DFT results

According to r2SCAN+rVV10, tricarbonyl(trimethylenemethane)ruthenium adsorbed on a full inhibitor layer of pivalic acid (bound by tBuCOOH → C5H9O2* + ½ H2; 3.8 per nm²), less one molecule per cell, on clean ruthenium (0001) surface (1.57 nm² periodic slab model) (remark: not checked against measurements; it binds more strongly between the inhibitors) has an adsorption energy of the intact molecule, negative when bound of -0.56 eV. According to DFT (r2SCAN), tantalum(III) nitride (TaN) [Fm-3m] (under uniaxial tension along [111], all other stress components relaxed) (remark: in r2SCAN the structure is unstable, or nearly so, even before it's strained) has a Cauchy stress at 45% tensile strain of 102.6 GPa, a Cauchy stress at 47.5% tensile strain of 104.4 GPa, a Cauchy stress at 50% tensile strain of 105.3 GPa, a Cauchy stress at 52.5% tensile strain of 105.3 GPa, a Cauchy stress at 55% tensile strain of 104.6 GPa and a Cauchy stress at 57.5% tensile strain of 103.4 GPa. At the r2SCAN+rVV10 level, a Cl atom (in ClH2Si; bonded to Si) of reacted SiH3Cl (split into ClH2Si (on Cu) and H (on Cu)) on adsorbate-free Cu(111) (adsorption density 1.14 nm⁻²) (remark: other products may be lower) shows a Cl–Si bond length of 2.12 Å and a height relative to the topmost heavy atom of the surface before adsorption of 2.8 Å. At the DFT-LDA level, Ca-doped tetragonal (P42/nmc) HfO2 with Ca on 3.12% of cation sites and compensating vacancies on 1.56% of O sites (polar-phase (111) in-plane lattice, ε_∥ = -3%, this phase in its lowest-energy epitaxial orientation, single quasirandom Hf31CaO63 supercell) (remark: not checked against measurements; the tetragonal cell is distorted, and is tetragonal only on average) shows an average ion-clamped dielectric constant ε_∞ of 4.96. At the rev-vdW-DF2 level, atomic oxygen adsorbed on iridium (211) with oxygen preadsorbed at 3.7 atoms/nm² (periodic surface cell of 1.09 square nanometres) (remark: this method missed its lab check on clean surfaces) shows a ΔE_form (ref. H2O(g) and H2(g)) of 0.84 eV and an adsorption energy difference from the bare surface (positive if weaker) of 1.04 eV. At the PBE0-D3(BJ)//ωB97X-D3(BJ) level, the gas-phase reaction in which SiH2Cl2 adds oxidatively to the acetylacetonato complex Ir(acac)(CO) to produce Ir(SiH2Cl)(acac)Cl(CO) (acac: acetylacetonate) (remark: the same calculation in ωB97M-V missed its lab check on transition metals' reaction enthalpies) shows a ΔH_r(T = 298 K) of -198.2 kJ/mol. According to transition-state theory on optB88-vdW//r2SCAN+rVV10, the reaction [C2H2N3]* + Ru(tmm)(CO)3 → [C2H2N3]Ru(tmm)(CO)2* + CO (Ru(tmm)(CO)3 = tricarbonyl(trimethylenemethane)ruthenium) at a full inhibitor layer of 1,2,4-triazole (bound by triazole → C2H2N3* + ½ H2; 5.6 per nm²) on bare TiN(100) surface (10 Pa gas pressure, 1.78 nm² cell) (remark: not checked against measurements; its electronic state is in doubt; with estimated vibrations) has a common logarithm of the net per-site reaction rate in s⁻¹ at 150 °C, competition from other reactions ignored of -7.3, a common logarithm of the net per-site reaction rate in s⁻¹ at 250 °C, competition from other reactions ignored of -6.4 and a common logarithm of the net per-site reaction rate in s⁻¹ at 350 °C, competition from other reactions ignored of -5.7. At the r2SCAN+rVV10//rev-vdW-DF2 level, zirconium(II) iodide (ZrI2) [Pmn21] (remark: not checked against measurements) shows a heat of formation (from solid Zr and I₂ gas) of -1.32 eV per atom. According to r2SCAN+rVV10, antipolar orthorhombic (Pbca) HfO2 with Ce on 6.25% of the cation sites (clamped to the polar phase's (111) plane at +3% biaxial strain, in its own lowest orientation, one quasi-random Hf30Ce2O64 cell) has an average AIM (Bader) charge of Ce of 2.42 e, an average AIM (Bader) charge of Hf of 2.73 e and an average AIM (Bader) charge of O of -1.36 e. According to r2SCAN+rVV10, tetragonal HfO2 (P42/nmc) with cation sites 12.5% occupied by V and 3.12% vacant as charge compensation (no applied stress, one SQS realization with cell contents Hf27V4O64) (remark: this method missed its lab check; the tetragonal cell is distorted, and is tetragonal only on average) has a mean static relative permittivity at constant strain of 28.1, a minimum principal value of the static relative permittivity tensor at fixed strain of 19.8, an intermediate principal static dielectric constant (strain-clamped) of 28.5 and a largest principal static ε_r at constant strain of 35.9. According to DFT (r2SCAN), In2IrLa [Cmcm] (structure optimized with r2SCAN, axes chosen so that b > c > a) has a ballistic-limit conductance per cross-sectional area, current crossing the (111) plane of 0.397 ×10¹⁵ S/m². According to r2SCAN on HSE06 geometries, interstitial Cr in c-elemental silicon (charge +1, spin 5/2, about Td symmetry, nucleus: Si with 4 Si at 2.33 to 2.42 Å and 1 Cr at 2.47 Å, 2.47 Å from the atom with the most spin, mean of 4 alike) has a ∫(ρ↑ − ρ↓) dV over the atom's Voronoi cell of 0.108 electrons. At the harmonic transition-state theory on r2SCAN+rVV10//rev-vdW-DF2 level, dissociation of adsorbed SiHBr3 into SiBr3* and H* on Si-terminated t-WSi2(112) (tetragonal) (remark: the same calculation in rev-vdW-DF2 missed its lab check on barriers) shows a log10 of the forward rate constant in s⁻¹ at 200 °C of 8.3, a log10 of the forward rate constant in s⁻¹ at 300 °C of 9.0, a log10 of the forward rate constant in s⁻¹ at 400 °C of 9.5, a log10(k_rev/s⁻¹) at 300 °C, per site at unit coverages of -4.5 and a log10 of the fraction of gas-phase collisions with the surface that lead to reaction at 300 °C of -3.6. At the rev-vdW-DF2 level, antiparallel bilayer PtS2 with AbC AcB stacking (vertical pressure P_z = 8 GPa, site labels in bottom-up order, uppercase anions) (remark: not checked against measurements; sensitive to the choice of valence shells) shows a vertical distance between the nearest atomic planes of adjacent layers of 2.278 Å. At the ωB97M-V/SMD//B3LYP-D4 with no outer waters level, [Hf(C10H12N2O8)(H2O)2] in water (dodecahedral, singlet, ligand bound by 2 amine N and 4 carboxyl O; ligand, in any protonation state: ethylenediaminetetraacetate) shows a WBI_min(Hf–O_carboxyl) of 0.52, a max WBI(Hf–O_carboxyl) of 0.55, a lowest Wiberg bond order from Hf to the ligand's amine N of 0.33, a highest Wiberg bond order from Hf to the ligand's amine N of 0.34, a WBI_min(Hf–OH2) of 0.33 and a highest Wiberg bond index (WBI) between Hf and a coordinated water molecule of 0.34. At the PBEsol ΔSCF on HSE06 geometries level, an In atom (bonded to 5 O at 2.19 to 2.35 Å and 1 Ga at 2.96 Å; 1.9 Å from the defect's centre; 4.7 Å into the amorphous InGaZnO4 from the interface) at an O vacancy (charge 0; 6.5 Å into the amorphous InGaZnO4 from the interface) in a stack of amorphous HfO2 on amorphous InGaZnO4 (remark: atoms' shifts narrowly missed their lab check; one small model of the interface) shows an In 3d binding energy shift relative to the average inside the defect-free amorphous InGaZnO4 of -0.04 eV, an initial-state term of the In 3d XPS chemical shift, measured from the mean peak position within the amorphous InGaZnO4 layer of the model without the defect of 0.32 eV and a final-state relaxation component of the indium 3d photoemission shift from the average line inside the amorphous InGaZnO4 before the defect is introduced of -0.36 eV.